| Formula | Space group | System | Theory | Remark | Result |
|---|---|---|---|---|---|
| ZnAgCr4S8 | #119 | Zn_{Cr}^{0}, 28 atoms per supercell | PBEsol | - | electronic density of states near the Fermi level (within about 0.4 eV) 0.407 states/eV per atom; spin polarization P close to the Fermi level 81.36 %; net spin magnetic moment per cell 18.02 μB; maximum site-projected spin moment 2.615 μB |
| Ba3Au2In7 | R-3m | Ga substituting for Au, 25% Ga | LDA | - | electronic density of states near the Fermi level (within about 0.4 eV) 0.463 states/eV per atom |
| Mo4W3Ta | #47 | Re_{Mo} (next to 8 W), site fraction 1/16 | r2SCAN+SOC | - | electronic density of states near the Fermi level (within about 0.4 eV) 0.429 states/eV per atom |
| Mo4V | #166 | Zr_{V}, site fraction 1/7 | HSE06 | - | electronic density of states near the Fermi level (within about 0.4 eV) 0.407 states/eV per atom |
| Ti3AuC | Pm-3m | neutral Ti vacancy, 40-atom cell | OFR2 | - | electronic density of states near the Fermi level (within about 0.4 eV) 0.685 states/eV per atom |
| beta-AlNi | - | Sc_{Ni}, site fraction 1/16 | optB86b-vdW | - | electronic density of states near the Fermi level (within about 0.4 eV) 0.496 states/eV per atom |
| LaNiPt3Ga6 | P-6m2 | - | LDA | - | electronic density of states near the Fermi level (within about 0.4 eV) 0.367 states/eV per atom |
| Nb2Ta6CN3 | #10 | W_{Nb}, site fraction 1/4 | PBEsol | - | electronic density of states near the Fermi level (within about 0.4 eV) 0.383 states/eV per atom |
| GaCuPt2Sr | #119 | - | HSE06 | - | electronic density of states near the Fermi level (within about 0.4 eV) 0.323 states/eV per atom |
| ZnSr2Ba2 | #69 | - | PBEsol | - | electronic density of states near the Fermi level (within about 0.4 eV) 1.179 states/eV per atom |
| GaBa6Sb2 | #157 | H_{i}^{0}, 27 atoms per supercell | HSE06 | - | electronic density of states near the Fermi level (within about 0.4 eV) 0.648 states/eV per atom |
| SrPtZn | P-6m2 | Hg substituting for Zn, 1 in 8 | r2SCAN | - | electronic density of states near the Fermi level (within about 0.4 eV) 0.379 states/eV per atom |
| 2H-TaS2 | - | - | HISS | - | electronic density of states near the Fermi level (within about 0.4 eV) 0.531 states/eV per atom |
| GaAg8 | #139 | H_{i}^{0}, 27 atoms per supercell | r2SCAN-L | - | electronic density of states near the Fermi level (within about 0.4 eV) 0.257 states/eV per atom |
| wolframite-type MoFeO4 | - | - | r2SCAN | - | electronic density of states near the Fermi level (within about 0.4 eV) 0.423 states/eV per atom; spin polarization P close to the Fermi level -99.62 %; maximum site-projected spin moment 3.748 μB |
| TaZr2Se5Te | #1 | - | rev-vdW-DF2 | - | electronic density of states near the Fermi level (within about 0.4 eV) 0.373 states/eV per atom |
| Ni2FeS4 | #141 | Mn_{Ni}, site fraction 1/8 | r2SCAN | doubtful | electronic density of states near the Fermi level (within about 0.4 eV) 0.407 states/eV per atom; spin polarization P close to the Fermi level -32.01 %; net spin magnetic moment per cell 7.939 μB; maximum site-projected spin moment 3.094 μB |
| ZnTiSc2N | #10 | In_{Zn}, site fraction 1/6 | mBEEF | - | electronic density of states near the Fermi level (within about 0.4 eV) 0.530 states/eV per atom |
| Zn3AgAu12 | #123 | Vac_{Au}^{0} (site 3 of 5), 32 atoms per supercell | OFR2 | - | electronic density of states near the Fermi level (within about 0.4 eV) 0.294 states/eV per atom |
| In5Rh | #51 | - | r2SCAN+SOC | - | electronic density of states near the Fermi level (within about 0.4 eV) 0.340 states/eV per atom |
| Ta4CN | #12 | H_{i}^{0}, 36 atoms per supercell | WC | - | electronic density of states near the Fermi level (within about 0.4 eV) 0.367 states/eV per atom |
| Pt3Mo | #123 | Re_{Mo}, site fraction 1/9 | OFR2 | - | electronic density of states near the Fermi level (within about 0.4 eV) 0.810 states/eV per atom |
| As2Te5 | #12 | - | r2SCAN+D3(BJ) | - | electronic density of states near the Fermi level (within about 0.4 eV) 0.131 states/eV per atom |
| ordered RuCl2.5Br0.5 | #38 | S_{Cl} (site 1 of 3), site fraction 1/20 | r2SCAN | - | electronic density of states near the Fermi level (within about 0.4 eV) 0.673 states/eV per atom |
| Ti3WO8 | #12 | Vac_{O}^{0} (site 1 of 3), 36 atoms per supercell | r2SCAN | - | electronic density of states near the Fermi level (within about 0.4 eV) 0.310 states/eV per atom; spin polarization P close to the Fermi level 24.20 %; net spin magnetic moment per cell 1.964 μB; maximum site-projected spin moment 0.458 μB |
| Ge2SiC | #6 | In_{Si} (next to 3 C), site fraction 1/6 | r2SCAN+rVV10 | - | electronic density of states near the Fermi level (within about 0.4 eV) 0.086 states/eV per atom |
| Re5Ta2 | #12 | - | vdW-DF-cx | - | electronic density of states near the Fermi level (within about 0.4 eV) 0.722 states/eV per atom |
| Pb2Zr6O | #128 | - | HSE06 | - | electronic density of states near the Fermi level (within about 0.4 eV) 0.495 states/eV per atom |
| CoIr3Si2 | #26 | - | PBEsol | - | electronic density of states near the Fermi level (within about 0.4 eV) 0.649 states/eV per atom; spin polarization P close to the Fermi level -4.23 %; maximum site-projected spin moment 0.450 μB |
| BiPd9Nb2 | #123 | Vac_{Nb}^{0}, 24 atoms per supercell | HSE06 | - | electronic density of states near the Fermi level (within about 0.4 eV) 0.302 states/eV per atom |
| Ag7Cr | #225 | Vac_{Ag}^{0} (next to 12 Ag), 32 atoms per supercell | PBEsol | - | electronic density of states near the Fermi level (within about 0.4 eV) 0.309 states/eV per atom; spin polarization P close to the Fermi level -2.96 %; net spin magnetic moment per cell 17.66 μB; maximum site-projected spin moment 3.931 μB |
| Nb4N5 | #87 | B_{N} (4-fold site), site fraction 1/20 | HSE06 | - | electronic density of states near the Fermi level (within about 0.4 eV) 0.148 states/eV per atom |